DFT results

transition-state theory on r2SCAN+rVV10 run on bare TiN(100) slab, RuO4 adsorbed on a full inhibitor layer of trimethoxy(propyl)silane (bound by Si(nPr)(OMe)3 → SiC5H13O2* + CH3O*; 1.7 per nm²), lateral cell area: 1.78 nm² (remark: not checked against measurements; with estimated vibrations) finished: activation energy for molecular desorption from the Arrhenius equation at 250 °C = 3.88 eV, log10(ν_des / s⁻¹) for desorption of the intact molecule at 250 °C = 17.8, base-10 logarithm of the rate constant for desorption of the intact molecule in s⁻¹ at 150 °C = -28.5, base-10 logarithm of the rate constant for desorption of the intact molecule in s⁻¹ at 250 °C = -19.6, base-10 logarithm of the rate constant for desorption of the intact molecule in s⁻¹ at 350 °C = -13.6
r2SCAN with HSE06 band edges run on 3C-SiC (F-43m), interstitial Cr (remark: a lower state may be missing; less sure for a partly filled d or f shell) finished: trap level Et − Ev (+2/+1) = 0.86 eV, trap depth Ec − Et (+2/+1) = 1.37 eV
r2SCAN+rVV10//PBE0-D3(BJ) run on gas-phase reaction Sc(Me-amd)3 → Sc(Me-amd)2 + Me-amd, Me-amd: N,N'-dimethylacetamidinate (remark: not checked against measurements) finished: enthalpy change for the reaction at 298 K = 430.7 kJ mol⁻¹
ωB97M-V//ωB97X-D3(BJ) run on the gas-phase dissociative electron attachment e⁻ + Te(NH2)(NEtMe) → Te(NEtMe) + NH2⁻ (remark: not checked against measurements) finished: reaction threshold energy from thermochemistry at 0 K = 1.54 eV
r2SCAN-D4/SMD//B3LYP-D4 with no outer waters run on C2O4²⁻ coordination to aqueous [Ag(H2O)5]⁺ forming [Ag(C2O4)(H2O)2]⁻ with loss of 3 H2O, ligand, in any protonation state: oxalate (remark: the same calculation in ωB97M-V/SMD missed its lab check; the method's mean absolute error on like measurements is 8.8 log units; a structure keeps a stray imaginary mode) finished: log K for binding at 25 °C = 7.5
PBEsol on rescaled r2SCAN geometries run on Mo (Im-3m), free-standing 0.94 nm diameter [111] nanowire, 12 atoms per repeat (remark: not checked against measurements) finished: excess energy with respect to bulk at 0 K = 1.400 eV atom⁻¹, effective surface energy γ_eff at 0 K (excess energy per nominal area) = 3.40 J/m²
PBEsol on r2SCAN geometries run on TiSi2 (Fddd), hafnium substituting for silicon (remark: not checked against measurements) finished: solution energy of Hf relative to bulk Hf and bulk Si = 1.57 eV
scalar-relativistic LDA run on isolated system of one neutral potassium atom and one neutral niobium atom, lowest state found, E(AB) − E(A) − E(B) (remark: not checked against measurements) finished: potential energy of interaction with the atoms 2 Å apart = 1.225 eV, potential energy of interaction with the atoms 2.2 Å apart = 0.128 eV, potential energy of interaction with the atoms 2.4 Å apart = -0.517 eV, potential energy of interaction with the atoms 2.6 Å apart = -0.822 eV
dielectric-dependent range-separated hybrid r2SCAN run on substitutional defect Ge_Sn in an unsupported 1T-SnSe2 sheet one monolayer thick (remark: such values missed their lab check) finished: trap level Et − Ev (+2/0) = 0.49 eV, trap depth Ec − Et (+2/0) = 1.87 eV, vacuum-aligned ε(+2/0) = -6.55 eV
DFT-r2SCAN run on amorphous gallium-zinc oxide (1:1 Ga:Zn), H atom (of a hydroxyl; nearest O at 0.979 and 1.93 Å; its O has Ga at 1.86 Å (which has 4 O), Zn at 2.14 Å (5 O)) at interstitial H (charge -1; as a hydroxyl; nearest metals Ga at 2.3 Å, Zn at 2.5 Å, Zn at 2.8 Å, Zn at 2.9 Å and Zn at 3.0 Å) (remark: such values missed their lab check, which had only other elements; a learned potential made the glass; metals trap two of the electrons, and in HSE06 such forms are almost never as stable as charge +1; includes a lasting rearrangement of the glass) finished: quadrupolar coupling C_Q(²H) = 0.252 MHz, quadrupole asymmetry parameter η = 0.12
PBEsol ΔSCF on r2SCAN+rVV10 geometries run on pristine α-Al2O3(0001), Cl atom (in Cl4Nb; bonded to Nb; one of 2 alike) of reacted NbCl5 (split into Cl4Nb (on Al and O) and Cl (on Al)), 0.73 nm⁻² coverage (remark: not checked against measurements; other products may be lower) finished: core-level shift (CLS) of Cl 2p3/2 with respect to the mean over the distinct Cl atoms bound to Nb in the free NbCl5 molecule = -2.22 eV
r2SCAN with HSE06 band edges run on WO3 (P21/c), interstitial Si, in the growth that favours it most, with chemical potentials relative to the elements of -4.45 eV for Si (remark: a lower state may be missing; not checked against measurements) finished: defect formation energy ΔHD,q (q = +4, EF = EV) = -8.37 eV, formation energy for EF in the middle of the band gap = -2.16 eV